First-principles data

| Compound | Symmetry | Functional | Remark | Mixing energy relative to In2GaAs3 and Al2GaAs3 in the Cc structure [meV per atom] |
|---|---|---|---|---|
| AlIn3Ga2As6 | P1 | LAK | doubtful: it includes the strain energy of another functional's geometry | 8.962 |
| AlInGaAs3 | P1 | HSE06+D3(BJ) | doubtful: it includes the strain energy of another functional's geometry | 1.126 |